First-principles data

## Zr3MgN (space group Pmmm, #47), -3.6% uniaxial strain along [100]
DFT (PBEsol) results
calculated band gap: 0.00 eV